Relaxed structures from a DFT study of interstitial O near the interface of SiO2 on the polar faces of 4H-SiC

They can include metastable forms and reference structures, such as a clean host or a free molecule. Learned potentials proposed many of the starting structures, and made any amorphous part.

A periodic cell (C91H8O64Si120), relaxed in r2SCAN:
283
Lattice="11.0972 0 0 -0.4268 11.089 0 -0.8096 0.6209 25.9901" pbc="T T T"
C 4.063 4.686 0.499
C 3.207 7.768 0.5
C 4.934 1.685 0.648
C 7.965 1.081 0.724
C 0.996 5.345 0.719
C 6.164 6.905 0.678
C 8.288 9.058 0.692
C 2.328 10.627 0.721
C 10.856 0.142 0.757
C 1.886 2.424 0.775
C 10.021 3.082 0.783
C 7.04 3.928 0.772
C 9.198 6.098 0.81
C 0.199 8.324 0.789
C 5.324 9.877 0.757
Si 2.801 6.025 1.029
Si 6.6 2.212 1.345
Si 3.615 2.939 1.251
Si 5.742 5.167 1.279
Si 7.864 7.348 1.338
Si 4.896 8.149 1.292
Si 1.911 8.89 1.294
Si 7.048 10.358 1.257
Si 4.044 11.086 1.344
Si 1.461 0.7 1.376
Si 0.615 3.611 1.413
Si 8.748 4.345 1.387
Si -0.205 6.615 1.426
Si 9.993 9.525 1.367
Si 9.633 1.391 1.487
C 2.875 6.271 2.927
O 2.196 5.052 3.047
C 6.594 2.166 3.234
C 3.635 2.811 3.194
C 5.726 5.113 3.186
C 7.884 7.322 3.223
C 4.915 8.127 3.186
C 1.909 8.922 3.198
C 7.035 10.317 3.179
C 4.057 11.03 3.227
C 1.457 0.675 3.262
C 9.552 1.346 3.322
C 0.504 3.457 3.298
C 8.745 4.363 3.262
C -0.18 6.574 3.28
C 10.001 9.521 3.252
Si 7.445 5.592 3.846
Si 4.519 6.413 3.796
Si 1.512 7.223 3.806
Si 6.609 8.591 3.821
Si 3.625 9.326 3.848
Si 6.181 0.436 3.853
Si 3.198 1.115 3.863
Si 0.13 1.811 3.934
Si 8.296 2.632 3.887
Si 5.299 3.383 3.854
Si 2.225 3.749 3.948
Si 10.467 4.823 3.897
Si 9.597 7.796 3.875
Si 0.611 10.058 3.87
Si 8.707 10.73 3.891
C 7.445 5.586 5.741
C 4.46 6.332 5.703
C 1.507 7.068 5.708
C 6.592 8.556 5.726
C 3.615 9.293 5.748
C 6.172 0.41 5.751
C 3.184 1.143 5.77
C 0.184 1.86 5.81
C 8.299 2.622 5.771
C 5.31 3.37 5.754
C 2.333 4.057 5.776
C 10.451 4.837 5.777
C 9.589 7.795 5.761
C 0.621 10.015 5.77
C 8.719 10.737 5.777
Si 2.764 5.822 6.342
Si 1.477 0.644 6.415
Si 9.566 1.373 6.398
Si 6.588 2.128 6.381
Si 3.624 2.854 6.418
Si 0.617 3.594 6.409
Si 8.73 4.352 6.373
Si 5.733 5.102 6.357
Si -0.206 6.569 6.357
Si 7.868 7.318 6.356
Si 4.887 8.055 6.363
Si 1.915 8.787 6.381
Si 10.01 9.518 6.396
Si 7.013 10.265 6.396
Si 4.044 11.008 6.395
C 5.727 5.101 8.242
C -0.206 6.572 8.239
C 7.864 7.322 8.235
C 1.479 0.654 8.302
C 9.571 1.376 8.269
C 6.582 2.115 8.265
C 3.617 2.864 8.305
C 0.636 3.608 8.277
C 8.731 4.346 8.252
C 2.758 5.823 8.256
C 4.888 8.05 8.261
C 1.91 8.784 8.274
C 10.012 9.523 8.282
C 7.013 10.267 8.289
C 4.038 11.006 8.292
Si 6.992 3.848 8.842
Si 9.166 6.104 8.826
Si 7.871 0.904 8.925
Si 1.909 2.384 8.938
Si 10.032 3.092 8.865
Si 4.034 4.596 8.916
Si 1.054 5.333 8.908
Si 6.166 6.82 8.889
Si 3.189 7.548 8.908
Si 0.2 8.289 8.901
Si 8.297 9.034 8.906
Si 5.31 9.768 8.926
Si 2.334 10.508 8.921
Si -0.666 11.252 8.916
Si 4.887 1.635 8.953
C 10.047 3.083 10.724
C 6.983 3.838 10.694
C 9.163 6.109 10.678
C 7.876 0.911 10.835
C 1.907 2.397 10.841
C 4.037 4.599 10.826
C 1.052 5.332 10.821
C 6.167 6.819 10.788
C 3.192 7.554 10.819
C 0.194 8.285 10.793
C 8.296 9.034 10.803
C 5.309 9.771 10.831
C 2.328 10.512 10.809
C -0.669 11.263 10.808
C 4.881 1.637 10.879
Si 8.73 4.346 11.114
Si 1.472 0.662 11.42
Si 5.77 5.083 11.397
Si -0.257 6.551 11.404
Si 7.882 7.289 11.396
Si 1.897 8.787 11.425
Si 10.014 9.531 11.406
Si 7.019 10.267 11.45
Si 9.585 1.414 11.464
Si 6.606 2.153 11.463
Si 3.601 2.891 11.508
Si 0.602 3.611 11.465
Si 2.763 5.833 11.46
Si 4.9 8.047 11.468
Si 4.022 10.985 11.488
C 8.736 4.331 12.838
C 1.476 0.667 13.276
C 5.813 5.071 13.279
C -0.286 6.525 13.308
C 7.899 7.261 13.295
C 1.877 8.786 13.301
C 10.016 9.548 13.277
C 7.019 10.269 13.338
C 9.583 1.443 13.442
C 6.619 2.167 13.396
C 0.564 3.617 13.42
C 2.781 5.849 13.367
C 4.917 8.044 13.413
C 4.019 10.969 13.409
C 3.582 2.912 13.471
Si 7.634 5.429 13.812
Si 8.354 2.871 13.897
Si 10.194 4.784 13.865
Si 4.552 6.289 13.933
Si 1.419 7.063 13.907
Si 9.595 7.806 13.862
Si 0.618 10.035 13.899
Si 8.728 10.768 13.942
Si 6.168 0.417 13.975
Si 3.164 1.137 13.971
Si 0.225 1.865 14.004
Si 5.346 3.404 13.975
Si 6.66 8.517 13.975
Si 3.555 9.206 14.041
Si 2.245 4.186 14.054
C 8.718 4.4 15.163
H 1.259 7.137 15.354
O 9.535 7.94 15.494
O 0.672 10.206 15.546
O 6.053 0.422 15.591
O 2.961 1.021 15.603
O 5.508 3.617 15.607
O 4.786 6.156 15.564
O 6.985 8.557 15.609
O 8.732 10.514 15.575
O 0.431 1.654 15.665
O 1.992 4.474 15.672
O 3.323 8.935 15.659
Si 8.483 9.003 16.144
Si 1.535 0.541 16.232
H 8.698 4.441 16.249
Si 5.182 4.907 16.533
H 10.398 1.745 17.102
Si 2.395 5.126 17.11
O 2.438 6.743 17.107
Si 3.077 8.239 17.12
Si 6.217 0.744 17.151
O 7.444 1.783 17.31
O 3.876 4.562 17.422
O 4.881 1.456 17.747
O 6.273 5.278 17.661
O 8.75 8.962 17.711
O 4.542 8.171 17.787
O 1.234 11.508 17.832
O 6.076 10.404 17.876
O 10.008 1.526 17.96
O 2.091 9.104 18.074
O 1.495 4.576 18.337
Si 8.598 2.156 18.381
O 8.722 3.779 18.508
Si 5.573 9.062 18.641
O 8.947 6.484 18.696
Si 8.386 7.988 18.945
Si 1.477 10.327 18.944
Si 4.553 2.212 19.147
O 6.774 8.062 19.052
O 2.99 2.597 19.285
Si 5.882 5.036 19.258
O 5.487 3.48 19.418
Si 8.701 5.078 19.479
O 0.049 10.03 19.629
Si 1.88 3.698 19.661
H 4.832 5.932 19.732
O 8.141 1.467 19.773
O 4.837 9.543 19.981
O 7.229 5.228 20.137
O 0.525 2.993 20.204
O 2.496 10.665 20.18
O 4.966 1.156 20.29
O 9.044 8.591 20.278
O 9.803 4.873 20.636
Si 4.054 10.76 20.674
Si 10.083 9.709 20.802
O 2.434 4.647 20.885
Si 8.654 1.18 21.273
Si -0.521 3.608 21.295
O 9.236 10.997 21.296
O 9.513 2.485 21.726
O 1.063 6.707 21.74
O -0.216 9.054 22.049
O 7.338 0.956 22.208
Si 1.649 5.253 22.175
O 4.53 10.666 22.22
O 0.401 4.232 22.496
Si 0.224 7.673 22.735
Si 5.616 11.537 23.067
O 9.998 6.842 23.208
O 2.525 5.503 23.515
O 5.191 1.564 23.835
O 1.21 7.993 23.984
O 8.843 4.503 24.094
O 4.201 3.755 24.231
O 3.997 8.309 24.203
O 2.408 10.253 24.231
O 9.764 2.076 24.317
O 5.06 6.065 24.287
O 6.715 8.277 24.265
O 8.726 10.415 24.325
O 6.177 10.681 24.305
O 0.004 11.302 24.31
O 2.599 1.711 24.366
Si 9.609 5.915 24.468
Si 3.692 5.211 24.604
Si 2.495 8.702 24.669
Si 4.083 2.261 24.752
Si 5.335 7.579 24.793
Si 7.339 9.704 24.828
Si 1.505 11.417 24.867
Si 9.639 11.671 24.881
Si 8.8 3.168 25.045
O 7.439 2.19 25.314
O -0.081 5.689 25.284
O 8.568 6.799 25.352
H 0.995 3.073 25.671
H 6.265 4.526 25.667
H -0.642 8.887 25.684
H 4.485 10.517 25.655

A periodic cell (C91H8O64Si120), relaxed in r2SCAN:
283
Lattice="11.0972 0 0 -0.4268 11.089 0 -0.8096 0.6209 25.9901" pbc="T T T"
C 1.038 5.733 0.385
C 4.041 4.647 0.478
C 4.93 1.653 0.638
C 3.242 7.71 0.615
C 7.95 1.049 0.727
C 6.157 6.876 0.684
C 8.274 9.038 0.695
C 2.344 10.543 0.749
C 10.834 0.132 0.764
C 1.888 2.251 0.767
C 9.997 3.036 0.785
C 7.037 3.903 0.764
C 9.182 6.08 0.777
C 0.182 8.408 0.789
C 5.328 9.85 0.781
Si 2.802 5.956 1.096
Si 3.6 2.898 1.221
Si 6.591 2.188 1.34
O 1.239 4.713 1.336
Si 5.73 5.139 1.279
Si -0.254 6.716 1.341
Si 7.848 7.328 1.338
Si 4.909 8.128 1.329
Si 1.924 8.833 1.339
Si 7.04 10.335 1.269
Si 1.468 0.579 1.393
Si 8.744 4.332 1.382
Si 9.966 9.541 1.383
Si 4.045 11.057 1.357
Si 9.605 1.351 1.502
Si 0.563 3.271 1.497
C 3.612 2.892 3.149
C 2.775 5.866 3.103
C 6.593 2.15 3.228
C 5.729 5.111 3.182
C -0.2 6.553 3.214
C 7.881 7.311 3.221
C 4.893 8.079 3.212
C 1.915 8.799 3.226
C 7.036 10.307 3.19
C 4.037 11.037 3.237
C 1.466 0.63 3.274
C 9.592 1.365 3.338
C 0.596 3.496 3.342
C 8.736 4.348 3.25
C 9.999 9.512 3.262
Si 5.304 3.385 3.831
Si 2.336 4.121 3.801
Si 7.439 5.587 3.843
Si 4.453 6.347 3.816
Si 1.512 7.061 3.824
Si 6.599 8.567 3.834
Si 6.172 0.426 3.858
Si 3.181 1.169 3.856
Si 8.297 2.624 3.889
Si 10.454 4.817 3.862
Si 9.594 7.782 3.866
Si 3.614 9.304 3.861
Si 0.624 9.998 3.888
Si 8.719 10.733 3.908
Si 0.197 1.825 3.982
C 5.313 3.373 5.735
C 2.345 4.118 5.723
C 7.444 5.585 5.737
C 4.459 6.337 5.724
C 1.494 7.061 5.731
C 6.596 8.556 5.734
C 6.172 0.409 5.752
C 3.182 1.163 5.76
C 0.196 1.86 5.836
C 8.3 2.621 5.77
C 10.448 4.84 5.751
C 9.592 7.789 5.754
C 3.611 9.296 5.757
C 0.625 10.01 5.78
C 8.723 10.739 5.786
Si 1.486 0.645 6.421
Si 9.572 1.377 6.405
Si 6.586 2.131 6.376
Si 3.612 2.886 6.381
Si 0.642 3.614 6.374
Si 8.733 4.353 6.365
Si 5.732 5.104 6.356
Si 2.765 5.835 6.373
Si -0.21 6.565 6.363
Si 7.87 7.316 6.356
Si 4.889 8.058 6.37
Si 1.912 8.781 6.387
Si 10.013 9.514 6.399
Si 7.015 10.267 6.399
Si 4.038 11.018 6.39
C 8.735 4.351 8.246
C 5.73 5.104 8.242
C -0.209 6.573 8.243
C 7.867 7.324 8.235
C 1.484 0.656 8.305
C 9.573 1.381 8.272
C 6.582 2.12 8.261
C 3.615 2.879 8.283
C 0.646 3.62 8.256
C 2.762 5.834 8.276
C 4.89 8.057 8.267
C 1.911 8.786 8.28
C 10.013 9.524 8.284
C 7.015 10.272 8.291
C 4.037 11.013 8.289
Si 6.996 3.852 8.839
Si 9.167 6.107 8.828
Si 7.872 0.91 8.925
Si 4.884 1.646 8.941
Si 1.912 2.393 8.927
Si 10.041 3.1 8.854
Si 4.036 4.602 8.917
Si 1.056 5.338 8.91
Si 6.168 6.824 8.889
Si 3.192 7.557 8.918
Si 0.202 8.291 8.904
Si 8.298 9.037 8.907
Si 5.31 9.776 8.926
Si 2.336 10.511 8.923
Si -0.663 11.256 8.916
C 10.053 3.09 10.717
C 6.987 3.843 10.692
C 9.165 6.114 10.679
C 7.878 0.916 10.834
C 1.909 2.404 10.834
C 4.04 4.604 10.827
C 1.054 5.337 10.823
C 6.169 6.824 10.789
C 3.195 7.561 10.826
C 0.196 8.289 10.796
C 8.297 9.039 10.804
C 5.311 9.778 10.831
C 2.33 10.516 10.811
C -0.667 11.267 10.807
C 4.881 1.645 10.871
Si 8.734 4.349 11.112
Si 1.474 0.669 11.417
Si 5.773 5.087 11.396
Si -0.255 6.555 11.406
Si 7.884 7.293 11.398
Si 1.899 8.792 11.428
Si 10.016 9.536 11.407
Si 9.588 1.42 11.46
Si 6.607 2.159 11.459
Si 3.603 2.896 11.505
Si 0.606 3.617 11.463
Si 2.766 5.838 11.461
Si 4.904 8.054 11.471
Si 7.021 10.273 11.45
Si 4.024 10.992 11.486
C 8.74 4.335 12.836
C 1.478 0.673 13.275
C 5.816 5.076 13.279
C -0.284 6.53 13.31
C 7.902 7.267 13.297
C 1.88 8.791 13.304
C 10.018 9.554 13.278
C 7.022 10.275 13.34
C 9.586 1.449 13.44
C 6.62 2.173 13.394
C 0.567 3.622 13.418
C 2.784 5.854 13.368
C 4.921 8.05 13.416
C 4.021 10.976 13.408
C 3.584 2.917 13.469
Si 7.637 5.434 13.811
Si 8.357 2.875 13.894
Si 10.196 4.789 13.864
Si 4.555 6.294 13.933
Si 1.422 7.068 13.909
Si 9.597 7.811 13.864
Si 0.62 10.041 13.899
Si 8.731 10.774 13.941
Si 6.169 0.424 13.975
Si 3.166 1.143 13.97
Si 0.227 1.87 14.002
Si 5.348 3.409 13.973
Si 6.663 8.523 13.978
Si 3.558 9.212 14.042
Si 2.248 4.191 14.052
C 8.72 4.403 15.162
H 1.262 7.142 15.356
O 9.538 7.947 15.496
O 0.675 10.213 15.547
O 6.05 0.433 15.592
O 2.963 1.028 15.603
O 5.509 3.621 15.607
O 4.788 6.16 15.565
O 6.989 8.565 15.612
O 8.736 10.522 15.575
O 0.432 1.66 15.665
O 1.995 4.479 15.671
O 3.329 8.941 15.661
Si 8.488 9.012 16.146
Si 1.537 0.548 16.231
H 8.7 4.444 16.248
Si 5.184 4.911 16.533
H 10.399 1.754 17.101
Si 2.398 5.131 17.108
O 2.444 6.748 17.109
Si 3.082 8.245 17.122
Si 6.216 0.754 17.152
O 7.444 1.791 17.311
O 3.878 4.565 17.424
O 6.274 5.283 17.662
O 8.756 8.973 17.714
O 1.662 0.426 17.832
O 4.882 1.465 17.756
O 4.546 8.178 17.792
O 6.076 10.414 17.876
O 10.01 1.539 17.961
O 2.095 9.109 18.074
O 1.494 4.58 18.333
Si 8.598 2.166 18.381
O 8.719 3.789 18.509
Si 5.577 9.071 18.644
O 8.951 6.495 18.698
Si 8.394 8 18.949
Si 1.481 10.333 18.943
O 6.782 8.076 19.059
Si 4.555 2.222 19.157
O 2.994 2.613 19.299
Si 5.883 5.045 19.259
O 5.492 3.488 19.426
Si 8.701 5.089 19.478
O 0.057 10.034 19.634
Si 1.878 3.712 19.663
H 4.831 5.94 19.732
O 8.143 1.476 19.774
O 4.843 9.554 19.985
O 7.23 5.242 20.138
O 0.526 2.999 20.207
O 2.5 10.674 20.178
O 4.967 1.165 20.3
O 9.056 8.598 20.284
O 9.803 4.88 20.635
Si 4.054 10.767 20.678
Si 10.092 9.718 20.809
O 2.416 4.678 20.88
Si 8.657 1.186 21.273
Si -0.522 3.614 21.294
O 9.244 11.008 21.296
O 9.51 2.494 21.729
O 1.035 6.728 21.766
O -0.21 9.08 22.069
O 7.343 0.948 22.209
Si 1.636 5.275 22.178
O 4.522 10.668 22.227
O 0.394 4.244 22.498
Si 0.182 7.684 22.756
O 9.903 6.878 23.146
Si 5.617 11.537 23.066
O 2.527 5.535 23.503
O 5.209 1.583 23.823
O 8.826 4.472 24.095
O 1.13 7.96 24.055
O 4.114 3.719 24.208
O 3.937 8.201 24.238
O 9.768 2.045 24.313
O 5.081 6.009 24.298
O 6.67 8.274 24.262
O 2.398 10.154 24.296
O 8.708 10.393 24.326
O 6.162 10.68 24.31
O 0 11.254 24.344
O 2.611 1.614 24.369
Si 9.539 5.926 24.395
Si 3.68 5.194 24.593
Si 4.071 2.226 24.744
Si 5.317 7.534 24.804
Si 2.453 8.605 24.751
Si 7.313 9.69 24.83
Si 1.506 11.338 24.899
Si 9.63 11.638 24.889
Si 8.795 3.127 25.038
O -0.117 5.726 25.161
O 7.443 2.148 25.32
O 8.505 6.779 25.315
H 0.932 2.918 25.671
H 6.254 4.506 25.66
H -0.637 8.985 25.684
H 4.48 10.474 25.679

A periodic cell (C91H8O64Si120, charge -1, net moment 1 μB), relaxed in r2SCAN:
283
Lattice="11.0972 0 0 -0.4268 11.089 0 -0.8096 0.6209 25.9901" pbc="T T T"
C 1.133 5.019 0.281
C 4.101 4.625 0.498
C 4.939 1.632 0.641
C 3.214 7.647 0.565
C 7.947 1.038 0.74
C 9.989 3.051 0.744
C 6.175 6.863 0.693
C 8.262 9.047 0.705
C 2.32 10.555 0.736
C 10.838 0.157 0.759
C 1.902 2.351 0.756
C 7.051 3.898 0.78
C 9.257 6.053 0.798
C 0.108 8.399 0.751
C 5.303 9.82 0.786
Si 2.704 5.865 1.103
Si 3.637 2.905 1.232
Si 0.592 3.556 1.315
Si 5.747 5.131 1.299
Si 7.869 7.33 1.35
Si 4.877 8.084 1.324
Si 1.88 8.799 1.301
Si 7.018 10.33 1.28
Si 1.467 0.65 1.374
Si 6.595 2.184 1.35
Si 8.753 4.323 1.389
Si 9.95 9.565 1.384
Si 4.027 11.04 1.355
Si 9.619 1.387 1.484
Si -0.265 6.753 1.54
O 1.326 6.537 1.876
C 6.593 2.154 3.238
C 3.635 2.88 3.161
C 0.63 3.67 3.211
C 5.771 5.11 3.202
C 2.912 5.772 3.234
C 7.85 7.341 3.237
C 4.877 8.072 3.217
C 1.895 8.813 3.208
C 7.031 10.328 3.198
C 4.031 11.029 3.237
C 1.466 0.678 3.254
C 9.601 1.417 3.32
C 8.736 4.357 3.26
C 9.979 9.552 3.269
C 10.717 6.628 3.403
Si 1.494 7.006 3.706
Si 3.188 1.175 3.847
Si 5.315 3.395 3.841
Si 2.382 4.131 3.822
Si 6.572 8.586 3.833
Si 6.161 0.435 3.857
Si 0.217 1.933 3.891
Si 8.293 2.647 3.887
Si 10.424 4.878 3.891
Si 7.454 5.603 3.854
Si 4.506 6.331 3.864
Si 3.589 9.294 3.85
Si 0.616 10.025 3.871
Si 8.722 10.782 3.9
Si 9.517 7.856 3.95
C 2.342 4.12 5.744
C 1.492 7.078 5.715
C 6.586 8.583 5.742
C 6.164 0.429 5.756
C 3.185 1.178 5.757
C 0.202 1.917 5.778
C 8.293 2.647 5.772
C 5.313 3.394 5.75
C 10.444 4.855 5.777
C 7.452 5.611 5.755
C 4.482 6.36 5.765
C 9.56 7.847 5.82
C 3.603 9.307 5.756
C 0.616 10.038 5.774
C 8.72 10.781 5.785
Si 1.48 0.678 6.39
Si 9.58 1.417 6.381
Si 6.583 2.15 6.377
Si 3.611 2.9 6.385
Si 0.643 3.642 6.381
Si 8.733 4.375 6.376
Si 5.739 5.123 6.373
Si 2.759 5.861 6.358
Si -0.207 6.6 6.352
Si 7.855 7.346 6.381
Si 4.885 8.081 6.38
Si 1.899 8.786 6.366
Si 10.005 9.558 6.412
Si 7.012 10.294 6.394
Si 4.031 11.028 6.384
C -0.215 6.595 8.248
C 1.477 0.684 8.291
C 9.579 1.409 8.262
C 6.582 2.139 8.267
C 3.615 2.895 8.292
C 0.644 3.64 8.267
C 8.731 4.37 8.26
C 5.731 5.12 8.261
C 2.76 5.853 8.279
C 7.855 7.345 8.259
C 4.886 8.08 8.28
C 1.904 8.807 8.277
C 10.01 9.557 8.299
C 7.014 10.294 8.294
C 4.033 11.031 8.29
Si 6.994 3.869 8.847
Si 9.164 6.128 8.832
Si 7.876 0.931 8.917
Si 4.882 1.662 8.939
Si 1.91 2.413 8.924
Si 10.041 3.122 8.856
Si 4.032 4.621 8.917
Si 1.054 5.362 8.907
Si 6.16 6.843 8.9
Si 3.184 7.577 8.914
Si 0.198 8.313 8.9
Si 8.295 9.06 8.911
Si 5.307 9.797 8.927
Si 2.328 10.532 8.91
Si -0.663 11.283 8.914
C 10.05 3.107 10.723
C 6.985 3.858 10.703
C 9.161 6.131 10.687
C 7.879 0.934 10.835
C 1.908 2.42 10.838
C 4.037 4.62 10.833
C 1.051 5.355 10.827
C 6.163 6.84 10.801
C 3.191 7.579 10.829
C 0.192 8.308 10.799
C 8.295 9.057 10.81
C 5.309 9.796 10.836
C 2.325 10.536 10.807
C -0.668 11.289 10.811
C 4.881 1.661 10.876
Si 8.732 4.367 11.115
Si 1.473 0.687 11.417
Si 5.77 5.102 11.4
Si -0.258 6.573 11.404
Si 7.881 7.311 11.398
Si 1.895 8.811 11.423
Si 10.013 9.555 11.405
Si 7.02 10.291 11.449
Si 9.587 1.438 11.461
Si 6.606 2.174 11.459
Si 3.601 2.912 11.504
Si 0.604 3.634 11.462
Si 2.763 5.855 11.46
Si 4.899 8.072 11.471
Si 4.019 11.009 11.482
C 8.738 4.349 12.841
C 1.476 0.687 13.279
C 5.814 5.089 13.286
C -0.285 6.544 13.312
C 7.9 7.281 13.3
C 1.877 8.807 13.303
C 10.015 9.569 13.28
C 7.021 10.289 13.342
C 9.584 1.463 13.447
C 6.619 2.185 13.398
C 0.565 3.636 13.423
C 2.782 5.869 13.372
C 4.917 8.064 13.42
C 4.017 10.99 13.409
C 3.583 2.93 13.474
Si 7.636 5.449 13.814
Si 8.355 2.889 13.898
Si 10.195 4.804 13.866
Si 4.553 6.308 13.935
Si 1.42 7.083 13.907
Si 9.596 7.825 13.861
Si 0.617 10.055 13.897
Si 8.728 10.787 13.945
Si 6.167 0.434 13.971
Si 3.163 1.157 13.972
Si 0.226 1.885 14.005
Si 5.347 3.421 13.975
Si 6.66 8.536 13.976
Si 3.555 9.226 14.04
Si 2.247 4.204 14.052
C 8.719 4.418 15.167
H 1.262 7.16 15.354
O 9.539 7.956 15.495
O 0.671 10.221 15.547
O 6.05 0.425 15.588
O 2.959 1.037 15.608
O 5.507 3.629 15.611
O 4.789 6.171 15.569
O 6.986 8.572 15.614
O 8.732 10.528 15.581
O 0.43 1.67 15.67
O 1.998 4.483 15.674
O 3.326 8.953 15.662
Si 8.485 9.016 16.145
Si 1.532 0.554 16.233
H 8.699 4.459 16.253
Si 5.186 4.921 16.533
Si 6.22 0.738 17.147
H 10.399 1.747 17.097
Si 2.4 5.136 17.109
O 2.438 6.753 17.107
Si 3.081 8.247 17.116
O 7.443 1.778 17.31
O 3.882 4.578 17.427
O 4.883 1.442 17.75
O 6.277 5.285 17.665
O 8.753 8.957 17.714
O 4.548 8.167 17.781
O 1.224 11.508 17.835
O 6.086 10.397 17.868
O 10.008 1.515 17.953
O 2.099 9.109 18.073
O 1.501 4.583 18.335
Si 8.598 2.137 18.384
O 8.715 3.759 18.518
Si 5.578 9.058 18.635
O 8.945 6.468 18.692
Si 8.391 7.976 18.943
Si 1.475 10.325 18.944
Si 4.558 2.206 19.146
O 6.778 8.059 19.054
O 2.997 2.597 19.268
Si 5.886 5.031 19.259
O 5.497 3.472 19.408
Si 8.704 5.064 19.482
O 0.057 10.006 19.64
Si 1.887 3.696 19.653
H 4.835 5.921 19.741
O 8.146 1.424 19.766
O 4.834 9.546 19.967
O 7.232 5.222 20.141
O 0.53 2.976 20.171
O 2.495 10.671 20.175
O 4.965 1.155 20.294
O 9.056 8.562 20.278
O 9.809 4.851 20.632
Si 4.051 10.756 20.672
Si -1.001 9.674 20.818
O 2.439 4.632 20.882
Si 8.66 1.143 21.27
Si -0.51 3.576 21.274
O 9.245 10.963 21.3
O 9.522 2.453 21.696
O 1.047 6.664 21.761
O -0.21 9.012 22.064
O 7.342 0.913 22.2
Si 1.659 5.22 22.191
O 4.52 10.645 22.214
O 0.415 4.179 22.475
Si 0.194 7.617 22.759
O 9.921 6.802 23.147
Si 5.616 11.502 23.065
O 2.55 5.475 23.512
O 5.211 1.546 23.817
O 8.706 4.429 24.026
O 1.153 7.893 24.038
O 4.163 3.694 24.205
O 3.969 8.21 24.219
O 9.721 2.037 24.292
O 5.091 6 24.293
O 6.718 8.229 24.297
O 2.358 10.122 24.274
O 8.701 10.395 24.329
O 6.151 10.623 24.291
O -0.009 11.281 24.322
O 2.63 1.594 24.353
Si 9.546 5.805 24.362
Si 3.709 5.16 24.62
Si 2.467 8.573 24.735
Si 4.086 2.204 24.75
Si 5.33 7.52 24.814
Si 7.321 9.673 24.846
Si 1.499 11.328 24.89
Si 9.624 11.647 24.89
Si 8.739 3.114 25.019
O -0.063 5.404 24.967
O 7.404 2.124 25.32
O 8.643 6.718 25.353
H 1.023 2.979 25.65
H 6.263 4.505 25.676
H -0.797 8.954 25.655
H 4.464 10.449 25.683
